Simulation summary

Compound; Symmetry; System; Theory; Remark; Result
the reaction Mo(CH2CHCH2)Cp(CO)2(g) + 7 N2H4(g) → Mo(s) + CH3CHCH2(g) + 5 HCN(g) + 2 CO(g) + 9 NH3(g); -; -; rev-vdW-DF2; this method missed its lab check, putting depositions too far uphill; "electronic reaction energy -1.38 eV; reaction free energy with each gas at 1 bar (200 °C) -9.04 eV; reaction free energy with each gas at 1 bar (300 °C) -10.45 eV; reaction free energy with each gas at 1 bar (400 °C) -11.86 eV"
fluorinated wurtzite ZnO(10-10) with 11.9 F per nm²; -; O atom (bonded to C, and to Zn of the surface) of intact adsorbed HCOOH, coverage 0.75 × 10¹⁴ cm⁻²; HSE06 ΔSCF on r2SCAN+rVV10 geometries; "not checked against measurements; the surface is metastable, as it has a lower form; at best metastable, as a reacted form is lower"; core-level O 1s binding-energy shift (relative to O bonded to C in gaseous HCOOH) 0.39 eV
BN; F-43m; silicon-for-boron substitution, charge 0, spin 1/2, about C3v symmetry, nucleus: Si with 4 N at 1.68 to 1.69 Å, part of the defect and with the most spin; HSE06 hybrid DFT; "this charge is never the stable one; the cell is far too small for this state; the isotropic part lacks core polarization"; "isotropic ²⁹Si hyperfine coupling a -7.74 MHz; axial ²⁹Si hyperfine coupling b (A∥ = a + 2b) -4.54 MHz"
reaction MoCp2* → Mo(cyclo[CCHCHCHCH])(Cp)* + H* on Si-terminated Mo5Si3(110); -; -; harmonic transition-state theory on r2SCAN+rVV10//rev-vdW-DF2; the same calculation in rev-vdW-DF2 missed its lab check on barriers; "log10 of the forward rate constant in s⁻¹ (200 °C) 10.3; log10 of the forward rate constant in s⁻¹ (300 °C) 10.9; log10 of the forward rate constant in s⁻¹ (400 °C) 11.2; log10 of the backward rate constant in s⁻¹ (300 °C, per site at unit coverages) 3.0"
gaseous GaMe(vinyl); -; name: methyl(vinyl)gallium; binary-encounter-Bethe (BEB) theory on G0W0 levels//ωB97X-D3(BJ); not checked against measurements; "electron-impact ionization rate coefficient (Maxwellian electrons, kT = 2 eV) 6.7e-16 m³/s; electron-impact ionization rate coefficient (Maxwellian electrons, kT = 3 eV) 4e-15 m³/s; electron-impact ionization rate coefficient (Maxwellian electrons, kT = 5 eV) 2.1e-14 m³/s; electron-impact ionization rate coefficient (Maxwellian electrons, kT = 10 eV) 9.4e-14 m³/s"
single Sn adatom at a close-packed step of Pt(100); -; -; transition-state theory on RPBE with r2SCAN+rVV10's prefactor; "the same calculation in r2SCAN+rVV10 missed its lab check on barriers; the prefactor is assumed, and may be tenfold off"; "rate per path of descending the step by exchange (25 °C) 0.0016 s⁻¹; rate per path of descending the step by exchange (100 °C) 1.9 s⁻¹; rate per path of descending the step by exchange (250 °C) 5600 s⁻¹; rate per path of descending the step by exchange (400 °C) 480000 s⁻¹"
α-quartz SiO2; P3221; Mg on Si's site next to P on Si's site, in its lowest form at each charge; HSEsol; "the supercell may bias an open shell's anisotropy; not checked against measurements"; "slope of the formation energy with tensile biaxial strain in the (001) plane (charge 0) -36 meV/%; slope of the formation energy with tensile strain under uniaxial stress along [100] (charge 0, minimum over orientations) -44 meV/%; slope of the formation energy with tensile strain under uniaxial stress along [100] (charge 0, maximum over orientations) 26 meV/%"
4H-SiC; -; fluorine-aluminum pair (F(i)–Al(Si)), at the h site of Si, total magnetic moment 0 μ_B for q = 0 and 1 μ_B for q = -1, metastable configuration for q = 0; r2SCAN meta-GGA; "a lower electronic state was found; one charge is never the lowest (negative U); one vibration describes it poorly; from an extrapolated curve; such values missed their lab check"; Huang Rhys factor (charge -1, from the geometry of charge 0) 92
amorphous As2Se3; -; reaction Se-Se + HF → Se-F + H-Se of one molecule with one Se-Se bond, at one 2.35 Å bond picked for a low transition state, with the attacked Se bonded to 1 Se and 1 As, and the leaving Se to 1 Se and 1 As at an angle of 92° to the bond; r2SCAN+rVV10; "a learned potential made the glass; the attacked bond doesn't fully break"; zero-point correction to the reaction energy (from the free gas and the empty glass) -0.01 eV
a-In–Ga–Zn–O with cation ratio In:Ga:Zn = 3:2:1; -; "Ga atom (neighbours O at 1.84, 1.84 and 1.85 Å; H at 1.63 Å; nearest metal In at 3.04 Å; 1.63 Å from the defect) at an O vacancy holding one H (charge +1; as H on metal; the missing O was bonded to 1 In, 2 Ga and 1 Zn; nearest metals Ga at 1.9 Å, In at 2.4 Å, Zn at 2.5 Å, Ga at 2.6 Å and Ga at 3.5 Å)"; r2SCAN meta-GGA; "not checked against measurements; a learned potential made the glass; without the cell's charged background, about 0.2 eV higher per unit of positive charge; with the core hole its sign may differ"; "initial-state Ga 1s binding-energy shift (relative to its element's mean in the defect-free film) 0.54 eV; initial-state Ga 1s binding-energy shift (relative to the same atom without the defect) 0.38 eV"
amorphous oxide of Ga and Zn in the atomic ratio 5:1; -; O atom (neighbours Ga at 1.85 Å (which has 4 O), Ga at 2.02 Å (4 O), Ga at 2.06 Å (5 O), Ga at 2.13 Å (6 O)), undefected host, quenched structure no. 8; r2SCAN ΔSCF; "not checked against measurements; a learned potential made the glass"; core-level O 1s binding-energy shift (relative to its element's mean in the defect-free film) 0.44 eV
SiMe3(OMe) adsorbed on Si(111), with one H on each top Si atom; -; associative (non-dissociative) adsorption at 0.87 nm⁻²; r2SCAN+rVV10; -; "deformation energy of the surface 0.00 eV; deformation energy of the adsorbate 0.00 eV; interaction energy of the deformed adsorbate and surface -0.30 eV; nonlocal dispersion term of the adsorption energy -0.26 eV"
β-Si3N4; -; vacancy-carbon pair (V(N)–C(Si)), 3-fold Si-coordinated N site, mean distance 1.74 Å, total magnetic moment 1 μB for q = 0 and 0 μB for q = -1, metastable configuration for q = 0; HSE06 hybrid DFT; -; "transition level above valence band (0/-1) 3.53 eV; transition level below conduction band (0/-1) 2.23 eV"
WOF4(g) + HN(CH3)2(g) → WO(N(CH3)2)F3(g) + HF(g); -; -; ωB97M-V//ωB97X-D3(BJ); this method missed its lab check on transition metals' reaction enthalpies; "reaction enthalpy at 298 K 28.3 kJ/mol; Gibbs energy of reaction at 100 °C and 1 bar 33.1 kJ/mol; Gibbs energy of reaction at 200 °C and 1 bar 34.9 kJ/mol; Gibbs energy of reaction at 300 °C and 1 bar 36.7 kJ/mol; Gibbs energy of reaction at 400 °C and 1 bar 38.4 kJ/mol"
the reaction CHCHCCHO* → CHCHCCO* + H* on Rh(100); -; -; harmonic transition-state theory on RPBE//rev-vdW-DF2; -; "log10 of the forward rate constant in s⁻¹ (200 °C) 9.3; log10 of the forward rate constant in s⁻¹ (300 °C) 10.0; log10 of the forward rate constant in s⁻¹ (400 °C) 10.6; log10 of the backward rate constant in s⁻¹ (300 °C, per site at unit coverages) 7.5"
the reaction Ti(N(CH3)2)2Cl2(g) + 2 (CH3)2NNH2(g) → TiN(s) + 4 CH3NCH2(g) + 2 H2(g) + 1/6 N2(g) + 2 HCl(g) + 2/3 NH3(g); -; -; rev-vdW-DF2; this method missed its lab check, putting depositions too far uphill; "electronic reaction energy 2.91 eV; reaction free energy with each gas at 1 bar (200 °C) -1.89 eV; reaction free energy with each gas at 1 bar (300 °C) -2.68 eV; reaction free energy with each gas at 1 bar (400 °C) -3.49 eV"
third transition state in the aqueous cleavage of the Si-H bond of Si(OH)3-H by water (helped by NH3); -; "3 further explicit waters, etchant at 1 mol/L, associative path; at this point: H transfer"; B3LYP-D4/C-PCM; -; "Si-H distance (bond to the leaving group) 3.327 Å; magnitude of the imaginary frequency 1176 cm-1"
clean Ge(100)-p(2×2) surface with asymmetric dimers; -; "F atom (in F4W; bonded to W; F-W 1.84 Å; one of 2 alike) of the adsorbed product of the step WF5* → WF4* + F* (earlier: WF6 dissociates at its bond to F), coverage 0.78 × 10¹⁴ cm⁻²"; r2SCAN on r2SCAN+rVV10 geometries; "the product may have lower forms; less sure, as electrons probably drifted into a level that the hole pulls down"; "Bader charge of F (with the core hole, counting its charge) 0.05 e; adsorbate's gain of Bader electrons with the core hole (which overstates the charge transfer) 0.68"
MgO(111) fluorinated to 13.1 bridging F per nm², then loaded with 6.6 adsorbed HF per nm²; -; 0.92 nm² surface cell; r2SCAN+rVV10; "a rebuilt layer, which a real surface needn't reach; from a provisional projection"; "mean ICOHP of the intact back bonds to Mg before the modification (lifted surface O bonded to 2 H of the added atoms) -1.30 eV; mean ICOHP of the intact back bonds to Mg after the modification (lifted surface O bonded to 2 H of the added atoms) -1.30 eV"
dissociation of adsorbed HCN into CH* and N* on Al-terminated Ni2Al3(10-11); -; -; r2SCAN+rVV10//rev-vdW-DF2; the same calculation in rev-vdW-DF2 missed its lab check; "activation barrier from the adsorbed reactant 1.40 eV; energy of the transition state relative to the gas-phase reactant -1.26 eV"
the gas-phase protolysis Cu(acac)2 + HN(CH3)2 → Cu(N(CH3)2)(acac) + Hacac; -; Hacac: acetylacetone (enol), acac: acetylacetonate; transition-state theory with Eckart tunneling on PW6B95-D3(BJ)//ωB97X-D3(BJ); the same calculation in ωB97M-V missed its lab check on rates; "log10 of the rate constant in cm³ molecule⁻¹ s⁻¹ (100 °C, high-pressure limit) -24.6; log10 of the rate constant in cm³ molecule⁻¹ s⁻¹ (200 °C, high-pressure limit) -22.3; log10 of the rate constant in cm³ molecule⁻¹ s⁻¹ (300 °C, high-pressure limit) -20.8; log10 of the rate constant in cm³ molecule⁻¹ s⁻¹ (400 °C, high-pressure limit) -19.8"
gaseous IrCp(CO)(NCMe)⁺; -; doublet, rearranged, cation of: (acetonitrile)(carbonyl)(cyclopentadienyl)iridium; ωB97X-D3(BJ); -; "shortest Ir-C distance 1.906 Å; Ir-N distance 2.031 Å"
CH3C(O)CHC(CH2)O adsorbed on Si-terminated PtSi(011) (axes b < a < c) carrying 15.8 preadsorbed Si per nm²; -; surface cell area 1.58 nm²; r2SCAN+rVV10//rev-vdW-DF2; "the same calculation in rev-vdW-DF2 missed its lab check on clean surfaces; the surface itself rearranges; the layer rearranges into a higher form than its reference, and a lower one may exist; the search may have missed a lower arrangement of the layer"; "formation energy (against CH4(g), H2O(g) and H2(g)) 4.46 eV; change in adsorption energy from the clean surface (positive if weaker) 0.77 eV"
a-In–Ga–Zn–O with cation ratio In:Ga:Zn = 1:3:6; -; "O atom (neighbours Ga at 1.90 Å (which has 4 O), Zn at 1.99 Å (4 O), Zn at 2.07 Å (4 O), Zn at 2.10 Å (4 O); 2.2 Å from the defect) at an O vacancy (charge +2; the missing O was bonded to 2 Ga and 1 Zn; nearest metals Ga at 2.0 Å, Zn at 2.5 Å, Zn at 3.1 Å, Ga at 3.2 Å and Zn at 3.4 Å), 1 eV line broadening, absolute energy scale set by the measured peak of ZnO"; r2SCAN with a full core hole; "not checked against measurements; a learned potential made the glass; includes a lasting rearrangement of the glass"; "peak cross-section of the O K-edge absorption (1st of 3 peaks) 1.22 Mb; peak cross-section of the O K-edge absorption (2nd of 3 peaks) 1.12 Mb; peak cross-section of the O K-edge absorption (3rd of 3 peaks) 0.55 Mb"